Calculated properties

r2SCAN predicts that ordered Hf1.5Ti1.5N2 (space group R32, #155) (under an applied pressure of 4 GPa) has a lattice constant a of 5.357 Å, a lattice constant c of 14.84 Å, a density of 9.928 g/cm³, a mean distance to the nearest neighbour of 2.137 Å, a shortest distance from Hf to its first shell of neighbours of 2.172 Å and a longest distance from Hf to its first shell of neighbours of 2.233 Å.

r2SCAN gives TaPtAl2 (space group I4/mmm, #139) a theoretical band gap of 0.00 eV.

LDA predicts that Ga3As2Bi (space group I-4m2, #119) (remark: doubtful) has an elastic constant C44 of 40.55 GPa, a Poisson's ratio (Hill average) of 0.271, a longitudinal speed of sound in a polycrystal of 4.078 km/s, a transverse speed of sound in a polycrystal of 2.285 km/s and an elastic Debye temperature of 258.2 K.

PBEsol predicts that InAl4P5 (space group R3m) (-3% uniaxial strain along [0001]) (remark: doubtful: the differences between the cells may be largely numerical noise or rounding) has an electron effective mass of 0.34 electron masses.